Calculations on a Si dangling bond (backed by two O and one Si) with added H near the interface of SiO2 on Si(001) (model 2) (at a depth of 0.9 Å in amorphous SiO2 from interface 1) with HISS (remark: one site in one model; a nearby site is lower; a lower state of another sort isn't counted; a lower structure may be missing; the same calculation in HSE06 missed its lab check) yield a binding energy (positive if bound) relative to a free H atom (charge 0 before and after) of 3.81 eV.